DFT-HSE06 run on α-Al2O3, P-for-Al substitution, spin magnetic moments of 0 and 1 μB in charge states 0 and -1, respectively (remark: from an extrapolated curve; such values missed their lab check) finished: lattice relaxation energy in charge state -1, starting from the relaxed structure of charge state 0 = 3.65 eV, Huang-Rhys parameter for charge state -1, from the relaxed geometry of charge state 0 = 74
PBE0-D3(BJ)//ωB97X-D3(BJ) run on gas-phase dissociative electron attachment e⁻ + RhMeCl → RhCl + CH3⁻ (remark: not checked against measurements) finished: thermodynamic threshold (T = 0 K) = 2.20 eV
rev-vdW-DF2//r2SCAN+rVV10 run on F/Al(110) with 6.7 F atoms nm⁻² adsorbed on the originally clean surface, surface area of 0.90 nm² per cell (remark: a rebuilt layer, which a real surface needn't reach; r2SCAN+rVV10 missed its lab check on level shifts) finished: vacuum level relative to the Fermi level = 5.20 eV, work function shift with respect to the unmodified surface = 0.94 eV
HSE06 ΔSCF on r2SCAN geometries run on MgO in Fm-3m, interstitial H next to interstitial H, charge 0, atom: Mg with 2 H at 1.84 to 1.98 Å and 5 O at 2.00 to 2.19 Å, 1.8 Å from the defect (remark: such values missed their lab check, which had only other elements; the frozen core may make Mg's shifts 10 to 20% too large) finished: Mg 2p core-level shift (CLS) referenced to the ideal bulk crystal = 0.37 eV